Computed values

Q: What does r2SCAN give for ScMnGe(10-10) surface (P-62m) (d_slab = 22.6 Å)?
A: The net magnetization is 1.22 μB/atom.

Task: estimate the r2SCAN result for the (11-20) surface of FrCrSe2 (R3m) (5.8 Å film).
Answer: net magnetization 0.75 μB/atom

Q: What does r2SCAN give for the (100) surface of MoCr3Rh4 (I4/mmm) (3.7 Å film) (remark: not the ground state; doubtful: the run may have ended in a false, metastable or unconverged electronic or spin state)?
A: The net magnetization is 1.04 μB/atom.

Q: What does PBEsol give for MgCoAs(110) surface (Pnma) (d_slab = 8.4 Å)?
A: The net magnetization is 0.09 μB/atom.

Task: estimate the MS0 result for Co2Ni3Cu (P4/mmm).
Answer: net magnetization 0.95 μB/atom

Q: What does rVV10 give for Ti2MnSeS5 (Cm)?
A: The net magnetization is 0.33 μB/atom.

Q: What does BEEF-vdW give for the (110) surface of MnCu2Ga (Fm-3m) (4.1 Å film)?
A: The net magnetization is 1.05 μB/atom.

Q: What does MS1 give for TaWNb2Co6Al6 (I4mm)?
A: The net magnetization is 0.38 μB/atom.

Q: What does PBEsol give for the (001) surface of VTaO4 (P21/c) (10.0 Å film)?
A: The net magnetization is 0.33 μB/atom.

Q: What does r2SCAN give for Co5Ni4Cu2Ag (Cm)?
A: The net magnetization is 1.01 μB/atom.

Task: estimate the r²SCAN+rVV10 result for Cs2RbCrF6 (Fm-3m).
Answer: net magnetization 0.30 μB/atom

Q: What does rMS-RPBEl give for a film with its surfaces parallel to the (001) planes of Pt6Ni2Al (~8 Å thick, indexed on the ordered crystal's axes, outermost Pt replaced by Pd)?
A: The net magnetization is 0.29 μB/atom.

Task: estimate the HSE06 result for a film with its surfaces parallel to the (11-20) planes of NiCuAl3 (roughly 8 Å in thickness, outermost Al sites occupied by Co) (remark: doubtful: the result may owe much to the strain of another method's geometry).
Answer: net magnetization 0.39 μB/atom

Q: What does r2SCAN give for the (001) surface of V2TiO5 (Cmcm) (9.7 Å film)?
A: The net magnetization is 0.50 μB/atom.

Task: estimate the GAM result for NdSc3O8 (Cm).
Answer: net magnetization 0.25 μB/atom

Task: estimate the r²SCAN+rVV10 result for NaBa2RuO6 (Fm-3m).
Answer: net magnetization 0.10 μB/atom